Relaxed structures from a DFT study of Co(acac)3 adsorbed on Co/Si-terminated CoSi(100) precovered with 1.9 N(CH3)2 per nm²

They can include metastable forms and reference structures, such as a clean host or a free molecule. Learned potentials proposed many of the starting structures, and made any amorphous part.

A slab (C6Co64H18N3Si64), relaxed in rev-vdW-DF2 with the first 64 atoms held:
155
Lattice="12.4992 0 0 0 12.4992 0 0 0 25" pbc="T T F"
Co 0 2.219 6
Co 6.25 2.219 6
Co 3.125 5.344 6
Co 9.374 5.344 6
Co 0 8.469 6
Co 6.25 8.469 6
Co 3.125 11.594 6
Co 9.374 11.594 6
Si 0.983 0 6.055
Si 7.232 0 6.055
Si 4.107 3.125 6.055
Si 10.357 3.125 6.055
Si 0.983 6.25 6.055
Si 7.232 6.25 6.055
Si 4.107 9.374 6.055
Si 10.357 9.374 6.055
Si 4.687 0.58 6.874
Si 10.937 0.58 6.874
Co 2.468 1.562 6.929
Co 8.718 1.562 6.929
Si 1.562 3.704 6.874
Si 7.812 3.704 6.874
Co 5.593 4.687 6.929
Co 11.842 4.687 6.929
Si 4.687 6.829 6.874
Si 10.937 6.829 6.874
Co 2.468 7.812 6.929
Co 8.718 7.812 6.929
Si 1.562 9.954 6.874
Si 7.812 9.954 6.874
Co 5.593 10.937 6.929
Co 11.842 10.937 6.929
Co 4.687 2.468 8.21
Co 10.937 2.468 8.21
Co 1.562 5.593 8.21
Co 7.812 5.593 8.21
Co 4.687 8.718 8.21
Co 10.937 8.718 8.21
Co 1.562 11.842 8.21
Co 7.812 11.842 8.21
Si 0.58 1.562 8.264
Si 6.829 1.562 8.264
Si 3.704 4.687 8.264
Si 9.954 4.687 8.264
Si 0.58 7.812 8.264
Si 6.829 7.812 8.264
Si 3.704 10.937 8.264
Si 9.954 10.937 8.264
Co 5.344 0 9.139
Co 11.594 0 9.139
Si 3.125 0.983 9.084
Si 9.374 0.983 9.084
Co 2.219 3.125 9.139
Co 8.469 3.125 9.139
Si 0 4.107 9.084
Si 6.25 4.107 9.084
Co 5.344 6.25 9.139
Co 11.594 6.25 9.139
Si 3.125 7.232 9.084
Si 9.374 7.232 9.084
Co 2.219 9.374 9.139
Co 8.469 9.374 9.139
Si 0 10.357 9.084
Si 6.25 10.357 9.084
Co 0.013 2.217 10.419
Co 6.252 2.216 10.422
Co 3.138 5.345 10.431
Co 9.388 5.339 10.425
Co 0.009 8.464 10.426
Co 6.267 8.468 10.419
Co 3.137 11.587 10.416
Co 9.384 11.597 10.425
Si 7.237 0.003 10.489
Si 4.1 3.127 10.492
Si 10.355 3.118 10.493
Si 0.99 6.24 10.495
Si 7.236 6.247 10.489
Si 4.106 9.368 10.491
Si 10.364 9.372 10.489
Si 0.979 12.489 10.489
Si 4.677 0.566 11.293
Si 10.958 0.564 11.309
Co 2.472 1.531 11.309
Si 1.567 3.696 11.308
Si 7.82 3.694 11.316
Co 5.607 4.659 11.309
Co 11.858 4.66 11.311
Si 4.705 6.811 11.298
Si 10.935 6.823 11.303
Co 8.738 7.79 11.307
Si 1.585 9.927 11.309
Si 7.81 9.954 11.299
Co 5.608 10.91 11.307
Co 11.868 10.908 11.345
Co 8.734 1.549 11.355
Co 2.498 7.772 11.351
Co 4.715 2.493 12.606
Co 10.957 2.467 12.601
Co 1.615 5.619 12.628
Co 7.858 5.613 12.603
Co 4.729 8.717 12.59
Co 10.983 8.764 12.623
Co 1.59 11.83 12.59
Co 7.857 11.894 12.618
Si 6.819 1.563 12.732
Si 0.577 7.802 12.738
Si 9.955 10.941 12.731
Si 0.583 1.518 12.829
Si 9.966 4.646 12.83
Si 6.862 7.806 12.835
Si 3.712 10.899 12.838
Si 3.734 4.673 12.88
Co 2.193 3.058 13.411
Co 5.363 6.204 13.401
Co 11.572 6.197 13.404
Co 8.461 9.339 13.399
Co 5.322 12.448 13.393
Si 3.21 0.926 13.456
Co 8.387 3.106 13.534
Si 0.086 4.061 13.454
Si 6.318 4.092 13.491
Si 9.472 7.204 13.464
Co 2.197 9.313 13.476
Si 6.348 10.328 13.456
Co 11.563 12.448 13.484
Si 9.481 0.918 13.604
Si 3.256 7.155 13.583
Si 0.118 10.289 13.611
N 8.822 1.798 15.095
N 2.622 8.031 15.086
N 11.962 11.175 15.103
H 6.95 0.802 15.276
H 0.753 7.032 15.282
H 10.087 10.187 15.288
H 10.729 2.669 15.428
H 4.519 8.928 15.401
H 1.37 12.045 15.428
C 7.717 1.272 15.91
C 1.529 7.497 15.91
C 10.857 10.656 15.92
C 9.836 2.381 15.997
C 3.648 8.601 15.982
C 0.481 11.754 16.001
H 0.071 0.148 16.502
H 7.251 2.092 16.481
H 9.422 3.275 16.493
H 1.069 8.313 16.494
H 3.23 9.472 16.515
H 10.393 11.479 16.491
H 8.091 0.508 16.617
H 1.911 6.729 16.608
H 11.226 9.894 16.632
H 3.972 7.848 16.725
H 10.124 1.647 16.774
H 0.775 11.019 16.775

A slab (C6Co64H18N3Si64), relaxed in rev-vdW-DF2 with the first 64 atoms held:
155
Lattice="12.4992 0 0 0 12.4992 0 0 0 25" pbc="T T F"
Co 0 2.219 6
Co 6.25 2.219 6
Co 3.125 5.344 6
Co 9.374 5.344 6
Co 0 8.469 6
Co 6.25 8.469 6
Co 3.125 11.594 6
Co 9.374 11.594 6
Si 0.983 0 6.055
Si 7.232 0 6.055
Si 4.107 3.125 6.055
Si 10.357 3.125 6.055
Si 0.983 6.25 6.055
Si 7.232 6.25 6.055
Si 4.107 9.374 6.055
Si 10.357 9.374 6.055
Si 4.687 0.58 6.874
Si 10.937 0.58 6.874
Co 2.468 1.562 6.929
Co 8.718 1.562 6.929
Si 1.562 3.704 6.874
Si 7.812 3.704 6.874
Co 5.593 4.687 6.929
Co 11.842 4.687 6.929
Si 4.687 6.829 6.874
Si 10.937 6.829 6.874
Co 2.468 7.812 6.929
Co 8.718 7.812 6.929
Si 1.562 9.954 6.874
Si 7.812 9.954 6.874
Co 5.593 10.937 6.929
Co 11.842 10.937 6.929
Co 4.687 2.468 8.21
Co 10.937 2.468 8.21
Co 1.562 5.593 8.21
Co 7.812 5.593 8.21
Co 4.687 8.718 8.21
Co 10.937 8.718 8.21
Co 1.562 11.842 8.21
Co 7.812 11.842 8.21
Si 0.58 1.562 8.264
Si 6.829 1.562 8.264
Si 3.704 4.687 8.264
Si 9.954 4.687 8.264
Si 0.58 7.812 8.264
Si 6.829 7.812 8.264
Si 3.704 10.937 8.264
Si 9.954 10.937 8.264
Co 5.344 0 9.139
Co 11.594 0 9.139
Si 3.125 0.983 9.084
Si 9.374 0.983 9.084
Co 2.219 3.125 9.139
Co 8.469 3.125 9.139
Si 0 4.107 9.084
Si 6.25 4.107 9.084
Co 5.344 6.25 9.139
Co 11.594 6.25 9.139
Si 3.125 7.232 9.084
Si 9.374 7.232 9.084
Co 2.219 9.374 9.139
Co 8.469 9.374 9.139
Si 0 10.357 9.084
Si 6.25 10.357 9.084
Co 0.017 2.222 10.427
Co 6.259 2.215 10.422
Co 3.139 5.341 10.42
Co 9.384 5.342 10.424
Co 0.018 8.466 10.425
Co 6.266 8.472 10.429
Co 3.133 11.588 10.415
Co 9.389 11.596 10.415
Si 7.228 0.003 10.489
Si 4.106 3.119 10.49
Si 10.366 3.121 10.489
Si 0.979 6.241 10.495
Si 7.231 6.254 10.492
Si 4.115 9.37 10.494
Si 10.368 9.37 10.486
Si 0.975 12.496 10.489
Si 4.695 0.564 11.315
Si 10.949 0.576 11.325
Co 2.478 1.529 11.308
Co 8.731 1.543 11.31
Si 1.576 3.687 11.298
Si 7.807 3.695 11.295
Co 5.603 4.659 11.309
Si 4.698 6.823 11.305
Si 10.951 6.822 11.326
Co 2.49 7.774 11.307
Co 8.741 7.789 11.307
Si 1.567 9.932 11.289
Si 7.822 9.941 11.289
Co 11.86 10.917 11.349
Co 11.862 4.668 11.356
Co 5.612 10.914 11.354
Co 4.726 2.477 12.602
Co 10.98 2.502 12.612
Co 1.593 5.59 12.602
Co 7.849 5.624 12.606
Co 4.749 8.749 12.62
Co 10.99 8.75 12.604
Co 1.579 11.844 12.59
Co 7.834 11.856 12.587
Si 9.952 4.685 12.735
Si 3.694 10.936 12.735
Si 9.952 10.951 12.73
Si 6.843 1.531 12.845
Si 3.727 4.668 12.84
Si 0.589 1.529 12.857
Si 0.593 7.779 12.852
Si 6.875 7.81 12.88
Co 2.222 3.065 13.398
Co 8.448 3.086 13.403
Co 5.337 6.197 13.407
Co 2.228 9.312 13.378
Co 8.491 9.343 13.387
Si 3.191 0.948 13.479
Si 9.446 0.968 13.482
Si 6.342 4.067 13.467
Co 11.522 6.221 13.535
Si 3.225 7.19 13.452
Si 9.455 7.228 13.491
Co 5.273 12.47 13.519
Co 11.525 12.469 13.527
Si 0.111 4.019 13.573
Si 0.116 10.268 13.569
Si 6.379 10.281 13.573
N 11.977 4.886 15.081
N 11.979 11.131 15.079
N 5.736 11.152 15.075
H 10.108 3.886 15.269
H 10.104 10.142 15.263
H 3.868 10.151 15.269
H 1.377 5.777 15.406
H 1.376 12.026 15.402
H 7.63 12.054 15.394
C 10.886 4.339 15.902
C 4.648 10.604 15.9
C 10.89 10.58 15.899
C 0.506 5.444 15.982
C 0.51 11.683 15.982
C 6.761 11.719 15.974
H 0.094 0.039 16.54
H 6.342 0.084 16.516
H 10.431 5.145 16.5
H 0.089 6.306 16.529
H 4.196 11.411 16.5
H 10.445 11.381 16.513
H 11.272 3.558 16.582
H 5.037 9.824 16.579
H 11.272 9.785 16.565
H 0.83 4.681 16.715
H 0.841 10.914 16.706
H 7.088 10.961 16.711

A slab (C6Co64H18N3Si64), relaxed in rev-vdW-DF2 with the first 64 atoms held:
155
Lattice="12.4992 0 0 0 12.4992 0 0 0 25" pbc="T T F"
Co 0 2.219 6
Co 6.25 2.219 6
Co 3.125 5.344 6
Co 9.374 5.344 6
Co 0 8.469 6
Co 6.25 8.469 6
Co 3.125 11.594 6
Co 9.374 11.594 6
Si 0.983 0 6.055
Si 7.232 0 6.055
Si 4.107 3.125 6.055
Si 10.357 3.125 6.055
Si 0.983 6.25 6.055
Si 7.232 6.25 6.055
Si 4.107 9.374 6.055
Si 10.357 9.374 6.055
Si 4.687 0.58 6.874
Si 10.937 0.58 6.874
Co 2.468 1.562 6.929
Co 8.718 1.562 6.929
Si 1.562 3.704 6.874
Si 7.812 3.704 6.874
Co 5.593 4.687 6.929
Co 11.842 4.687 6.929
Si 4.687 6.829 6.874
Si 10.937 6.829 6.874
Co 2.468 7.812 6.929
Co 8.718 7.812 6.929
Si 1.562 9.954 6.874
Si 7.812 9.954 6.874
Co 5.593 10.937 6.929
Co 11.842 10.937 6.929
Co 4.687 2.468 8.21
Co 10.937 2.468 8.21
Co 1.562 5.593 8.21
Co 7.812 5.593 8.21
Co 4.687 8.718 8.21
Co 10.937 8.718 8.21
Co 1.562 11.842 8.21
Co 7.812 11.842 8.21
Si 0.58 1.562 8.264
Si 6.829 1.562 8.264
Si 3.704 4.687 8.264
Si 9.954 4.687 8.264
Si 0.58 7.812 8.264
Si 6.829 7.812 8.264
Si 3.704 10.937 8.264
Si 9.954 10.937 8.264
Co 5.344 0 9.139
Co 11.594 0 9.139
Si 3.125 0.983 9.084
Si 9.374 0.983 9.084
Co 2.219 3.125 9.139
Co 8.469 3.125 9.139
Si 0 4.107 9.084
Si 6.25 4.107 9.084
Co 5.344 6.25 9.139
Co 11.594 6.25 9.139
Si 3.125 7.232 9.084
Si 9.374 7.232 9.084
Co 2.219 9.374 9.139
Co 8.469 9.374 9.139
Si 0 10.357 9.084
Si 6.25 10.357 9.084
Co 0.012 2.221 10.416
Co 6.263 2.222 10.413
Co 3.136 5.342 10.42
Co 9.384 5.34 10.428
Co 0.009 8.464 10.428
Co 6.261 8.463 10.427
Co 3.144 11.595 10.425
Co 9.392 11.592 10.429
Si 0.992 0.001 10.488
Si 4.106 3.123 10.481
Si 10.352 3.129 10.491
Si 0.984 6.245 10.501
Si 7.23 6.244 10.487
Si 4.107 9.368 10.481
Si 10.356 9.369 10.496
Si 7.244 12.496 10.489
Si 4.698 0.565 11.284
Si 10.946 0.565 11.287
Co 2.489 1.543 11.346
Co 8.739 1.539 11.35
Si 1.57 3.702 11.322
Si 7.819 3.692 11.321
Co 5.603 4.676 11.322
Co 11.862 4.668 11.316
Si 4.685 6.803 11.336
Si 10.938 6.82 11.307
Co 2.469 7.788 11.313
Co 8.724 7.78 11.316
Si 7.821 9.945 11.305
Si 1.571 9.951 11.296
Co 5.614 10.908 11.296
Co 11.865 10.907 11.303
Co 4.707 2.471 12.586
Co 10.957 2.48 12.59
Co 1.629 5.638 12.639
Co 7.827 5.603 12.614
Co 4.704 8.72 12.579
Co 10.975 8.738 12.619
Co 1.623 11.874 12.607
Co 7.872 11.874 12.615
Si 0.577 1.58 12.729
Si 6.825 1.577 12.73
Si 3.715 4.635 12.76
Si 9.958 4.656 12.833
Si 6.825 7.766 12.83
Si 0.602 7.8 12.865
Si 3.752 10.926 12.876
Si 9.989 10.922 12.874
Co 11.567 6.199 13.422
Co 2.209 9.35 13.402
Co 8.442 9.316 13.41
Si 6.336 10.316 13.443
Co 5.369 12.453 13.371
Co 11.617 12.454 13.376
Si 3.248 0.891 13.549
Co 2.162 3.09 13.522
Co 8.406 3.094 13.521
Si 0.081 4.087 13.483
Si 6.31 4.064 13.52
Co 5.316 6.139 13.532
Si 9.453 7.186 13.47
Si 0.098 10.328 13.453
Si 9.504 0.898 13.567
Si 3.169 7.238 13.581
N 2.608 1.712 15.076
N 8.853 1.764 15.07
N 4.115 6.692 15.093
H 0.706 0.763 15.224
H 6.986 0.759 15.252
H 5.015 8.599 15.33
H 10.744 2.668 15.401
H 3.049 4.878 15.36
H 4.502 2.593 15.461
C 1.505 1.151 15.874
C 7.761 1.214 15.889
C 4.704 7.745 15.944
C 3.663 2.15 16.012
C 9.874 2.33 15.976
C 3.569 5.638 15.961
H 1.867 0.317 16.502
H 1.085 1.936 16.524
H 7.304 2.02 16.487
H 9.45 3.191 16.519
H 4.387 5.159 16.523
H 5.585 7.345 16.471
H 8.146 0.433 16.57
H 4.034 1.29 16.601
H 10.198 1.569 16.711
H 3.251 2.897 16.709
H 2.845 6.07 16.677
H 3.964 8.089 16.689

A slab (C6Co64H18N3Si64), relaxed in rev-vdW-DF2 with the first 64 atoms held:
155
Lattice="12.4992 0 0 0 12.4992 0 0 0 25" pbc="T T F"
Co 0 2.219 6
Co 6.25 2.219 6
Co 3.125 5.344 6
Co 9.374 5.344 6
Co 0 8.469 6
Co 6.25 8.469 6
Co 3.125 11.594 6
Co 9.374 11.594 6
Si 0.983 0 6.055
Si 7.232 0 6.055
Si 4.107 3.125 6.055
Si 10.357 3.125 6.055
Si 0.983 6.25 6.055
Si 7.232 6.25 6.055
Si 4.107 9.374 6.055
Si 10.357 9.374 6.055
Si 4.687 0.58 6.874
Si 10.937 0.58 6.874
Co 2.468 1.562 6.929
Co 8.718 1.562 6.929
Si 1.562 3.704 6.874
Si 7.812 3.704 6.874
Co 5.593 4.687 6.929
Co 11.842 4.687 6.929
Si 4.687 6.829 6.874
Si 10.937 6.829 6.874
Co 2.468 7.812 6.929
Co 8.718 7.812 6.929
Si 1.562 9.954 6.874
Si 7.812 9.954 6.874
Co 5.593 10.937 6.929
Co 11.842 10.937 6.929
Co 4.687 2.468 8.21
Co 10.937 2.468 8.21
Co 1.562 5.593 8.21
Co 7.812 5.593 8.21
Co 4.687 8.718 8.21
Co 10.937 8.718 8.21
Co 1.562 11.842 8.21
Co 7.812 11.842 8.21
Si 0.58 1.562 8.264
Si 6.829 1.562 8.264
Si 3.704 4.687 8.264
Si 9.954 4.687 8.264
Si 0.58 7.812 8.264
Si 6.829 7.812 8.264
Si 3.704 10.937 8.264
Si 9.954 10.937 8.264
Co 5.344 0 9.139
Co 11.594 0 9.139
Si 3.125 0.983 9.084
Si 9.374 0.983 9.084
Co 2.219 3.125 9.139
Co 8.469 3.125 9.139
Si 0 4.107 9.084
Si 6.25 4.107 9.084
Co 5.344 6.25 9.139
Co 11.594 6.25 9.139
Si 3.125 7.232 9.084
Si 9.374 7.232 9.084
Co 2.219 9.374 9.139
Co 8.469 9.374 9.139
Si 0 10.357 9.084
Si 6.25 10.357 9.084
Co 0.011 2.217 10.418
Co 6.259 2.222 10.419
Co 3.133 5.342 10.419
Co 9.389 5.339 10.43
Co 0.013 8.467 10.433
Co 6.262 8.464 10.426
Co 3.141 11.59 10.415
Co 9.386 11.591 10.426
Si 7.241 0.002 10.487
Si 4.108 3.126 10.481
Si 10.354 3.118 10.495
Si 0.981 6.247 10.505
Si 7.236 6.247 10.484
Si 4.108 9.37 10.483
Si 10.364 9.364 10.493
Si 0.979 12.493 10.49
Si 4.68 0.571 11.292
Si 10.958 0.56 11.308
Co 2.475 1.534 11.304
Si 1.559 3.7 11.299
Si 7.821 3.695 11.321
Co 5.609 4.68 11.316
Co 11.862 4.661 11.316
Si 4.691 6.807 11.333
Si 10.944 6.822 11.313
Co 2.475 7.778 11.314
Co 8.732 7.785 11.312
Si 1.58 9.934 11.292
Si 7.808 9.951 11.299
Co 5.608 10.916 11.3
Co 11.87 10.899 11.348
Co 8.738 1.547 11.35
Co 4.723 2.495 12.598
Co 10.958 2.464 12.601
Co 1.635 5.634 12.643
Co 7.833 5.61 12.612
Co 4.712 8.72 12.579
Co 10.984 8.744 12.629
Co 1.603 11.839 12.586
Co 7.856 11.894 12.618
Si 6.829 1.575 12.729
Si 9.949 10.928 12.736
Si 0.587 1.527 12.839
Si 9.958 4.645 12.822
Si 3.733 4.657 12.751
Si 6.835 7.776 12.826
Si 0.606 7.801 12.9
Si 3.741 10.927 12.856
Co 2.201 3.071 13.396
Co 11.565 6.184 13.421
Co 2.238 9.332 13.392
Co 8.443 9.329 13.399
Co 5.338 12.466 13.389
Si 3.218 0.945 13.456
Co 8.398 3.102 13.536
Si 0.098 4.06 13.457
Si 6.315 4.081 13.53
Co 5.33 6.147 13.531
Si 9.455 7.194 13.464
Si 6.335 10.329 13.45
Co 11.571 12.441 13.47
Si 9.487 0.906 13.6
Si 3.182 7.224 13.585
Si 0.126 10.278 13.57
N 8.823 1.786 15.091
N 4.124 6.656 15.097
N 12.001 11.152 15.08
H 6.955 0.783 15.271
H 3.11 4.801 15.344
H 10.131 10.158 15.28
H 10.728 2.66 15.426
H 4.995 8.572 15.36
H 1.402 12.043 15.392
C 7.719 1.256 15.906
C 10.909 10.62 15.906
C 9.835 2.371 15.994
C 3.601 5.575 15.951
C 4.697 7.706 15.963
C 0.531 11.717 15.974
H 0.118 0.088 16.512
H 7.25 2.076 16.476
H 9.42 3.265 16.488
H 4.43 5.111 16.511
H 5.584 7.312 16.487
H 10.453 11.437 16.493
H 8.096 0.495 16.614
H 11.29 9.851 16.603
H 2.863 5.979 16.666
H 3.952 8.028 16.713
H 0.855 10.962 16.715
H 10.123 1.639 16.772

A slab (C21Co65H39N3O6Si64), relaxed in rev-vdW-DF2 with the first 64 atoms held:
198
Lattice="12.4992 0 0 0 12.4992 0 0 0 32.5" pbc="T T F"
Co 0 2.219 6
Co 6.25 2.219 6
Co 3.125 5.344 6
Co 9.374 5.344 6
Co 0 8.469 6
Co 6.25 8.469 6
Co 3.125 11.594 6
Co 9.374 11.594 6
Si 0.983 0 6.055
Si 7.232 0 6.055
Si 4.107 3.125 6.055
Si 10.357 3.125 6.055
Si 0.983 6.25 6.055
Si 7.232 6.25 6.055
Si 4.107 9.374 6.055
Si 10.357 9.374 6.055
Si 4.687 0.58 6.874
Si 10.937 0.58 6.874
Co 2.468 1.562 6.929
Co 8.718 1.562 6.929
Si 1.562 3.704 6.874
Si 7.812 3.704 6.874
Co 5.593 4.687 6.929
Co 11.842 4.687 6.929
Si 4.687 6.829 6.874
Si 10.937 6.829 6.874
Co 2.468 7.812 6.929
Co 8.718 7.812 6.929
Si 1.562 9.954 6.874
Si 7.812 9.954 6.874
Co 5.593 10.937 6.929
Co 11.842 10.937 6.929
Co 4.687 2.468 8.21
Co 10.937 2.468 8.21
Co 1.562 5.593 8.21
Co 7.812 5.593 8.21
Co 4.687 8.718 8.21
Co 10.937 8.718 8.21
Co 1.562 11.842 8.21
Co 7.812 11.842 8.21
Si 0.58 1.562 8.264
Si 6.829 1.562 8.264
Si 3.704 4.687 8.264
Si 9.954 4.687 8.264
Si 0.58 7.812 8.264
Si 6.829 7.812 8.264
Si 3.704 10.937 8.264
Si 9.954 10.937 8.264
Co 5.344 0 9.139
Co 11.594 0 9.139
Si 3.125 0.983 9.084
Si 9.374 0.983 9.084
Co 2.219 3.125 9.139
Co 8.469 3.125 9.139
Si 0 4.107 9.084
Si 6.25 4.107 9.084
Co 5.344 6.25 9.139
Co 11.594 6.25 9.139
Si 3.125 7.232 9.084
Si 9.374 7.232 9.084
Co 2.219 9.374 9.139
Co 8.469 9.374 9.139
Si 0 10.357 9.084
Si 6.25 10.357 9.084
Co 0.009 2.225 10.419
Co 6.264 2.22 10.412
Co 3.147 5.351 10.425
Co 9.393 5.357 10.432
Co 0.012 8.452 10.429
Co 6.262 8.472 10.433
Co 3.134 11.584 10.417
Co 9.389 11.582 10.417
Si 4.108 3.124 10.481
Si 10.354 3.13 10.48
Si 0.998 6.249 10.481
Si 7.234 6.258 10.498
Si 4.11 9.36 10.504
Si 10.355 9.363 10.501
Si 0.99 12.489 10.479
Si 7.229 12.489 10.481
Si 4.699 0.567 11.277
Si 10.933 0.558 11.288
Co 2.487 1.531 11.327
Co 8.724 1.533 11.301
Si 1.605 3.692 11.305
Si 7.812 3.693 11.298
Co 5.603 4.661 11.305
Co 11.851 4.682 11.329
Si 4.694 6.821 11.313
Si 10.961 6.809 11.322
Si 1.57 9.94 11.316
Si 7.826 9.926 11.335
Co 5.613 10.897 11.338
Co 11.857 10.903 11.302
Co 2.492 7.793 11.362
Co 8.727 7.804 11.384
Co 4.712 2.482 12.576
Co 10.956 2.477 12.585
Co 1.601 5.615 12.594
Co 7.86 5.604 12.596
Co 4.726 8.744 12.641
Co 10.959 8.694 12.624
Co 7.842 11.829 12.568
Co 1.599 11.878 12.602
Si 0.574 1.522 12.729
Si 3.697 10.919 12.749
Si 6.833 1.544 12.802
Si 9.963 4.658 12.821
Si 0.567 7.768 12.763
Si 6.84 7.819 12.814
Si 9.96 10.889 12.835
Si 3.714 4.65 12.871
Si 9.459 0.913 13.435
Co 8.447 3.055 13.415
Si 0.108 3.979 13.391
Co 5.326 6.197 13.404
Si 0.086 10.312 13.447
Co 11.568 12.433 13.398
Co 5.335 12.467 13.391
Co 2.177 3.034 13.47
Si 6.332 4.07 13.451
Si 9.493 7.117 13.548
Co 2.195 9.358 13.504
Si 3.256 0.907 13.56
Co 11.609 6.086 13.562
Si 3.176 7.147 13.578
Co 8.45 9.305 13.629
Si 6.331 10.362 13.616
N 2.648 1.706 15.118
N 2.569 8.03 15.107
N 5.779 11.422 15.104
H 0.793 0.688 15.295
O 9.039 7.1 15.276
H 6.252 7.256 15.333
H 0.492 7.581 15.296
H 7.716 12.256 15.333
H 4.562 2.565 15.403
C 8.186 8.241 15.369
H 3.825 10.665 15.417
H 1.557 5.313 15.54
H 4.56 8.526 15.55
H 11.107 11.367 15.538
O 11.519 6.043 15.599
C 8.854 9.469 15.696
C 1.607 1.066 15.933
H 8.253 2.782 15.923
C 1.338 7.913 15.897
C 6.779 12.153 15.897
C 3.678 2.293 15.995
C 11.976 4.846 15.973
C 6.879 7.876 16.004
H 8.222 10.302 15.993
C 4.634 11.158 15.973
H 6.407 0.669 16.125
C 3.659 8.21 16.071
H 1.265 3.683 16.183
C 0.948 4.728 16.238
C 10.187 9.551 16.214
H 6.329 8.788 16.272
H 1.091 8.903 16.317
H 11.523 2.804 16.419
C 11.12 3.816 16.365
H 4.248 12.109 16.373
H 2.023 0.209 16.498
H 3.296 3.203 16.487
O 10.937 8.556 16.505
C 10.75 10.909 16.496
H 3.861 7.256 16.599
H 1.188 1.778 16.664
C 9.78 4.017 16.746
H 1.47 7.211 16.738
H 3.977 1.58 16.787
Co 10.205 6.799 16.778
H 3.376 8.963 16.823
H 4.931 10.527 16.834
C 8.837 2.855 16.868
H 7.071 7.293 16.915
H 6.969 11.637 16.862
H 9.978 11.587 16.889
H 9.375 1.905 16.993
O 9.289 5.161 17.046
H 11.6 10.845 17.188
H 1.106 5.097 17.267
H 8.123 3.013 17.688
O 8.984 7.593 17.982
O 11.516 6.492 18.116
C 9.262 7.988 19.165
H 7.886 9.625 19.244
C 11.524 7.021 19.278
H 1.137 7.225 19.537
C 10.477 7.774 19.828
C 8.143 8.738 19.844
H 7.246 8.103 19.883
H 0.474 5.694 20.134
C 0.284 6.775 20.069
H 10.597 8.173 20.833
H 8.412 9.051 20.859
H 0.227 7.195 21.079
